InAlGaN3 (Pmn21)
functional: SCAN+rVV10
remark: doubtful: it includes the strain energy of another functional's geometry
mixing enthalpy with respect to Pmn21 InGa2N3 and Pmn21 InAl2N3: -8.629 meV atom⁻¹